Simulation summary

Compound; Space group; Method; Result
Ba2Sn2Ge; C2/m; r²SCAN; "plasma frequency 2.11 eV; Fermi velocity vF (rms) 3.63 ×10⁵ m/s; figure of merit ρ0λ 46.2 ×10⁻¹⁶ Ω m²; smallest intraband plasma frequency 0.95 eV; ωp,max 3.30 eV; ρ × λ (best axis) 21.5 ×10⁻¹⁶ Ω m²"
monoclinic Ba₆SnTe₃I₂; C2/m, #12; r2SCAN+rVV10; "electron occupation of the 5s subshell per tellurium atom 1.9; occupied Te 5s band centre relative to the VBM -10.92 eV; electron occupation of the 5p subshell per tellurium atom 5.4; occupied Te 5p band centre relative to the VBM -2.62 eV; electron occupation of the 5p subshell per iodine atom 5.7; occupied I 5p band centre relative to the VBM -4.62 eV"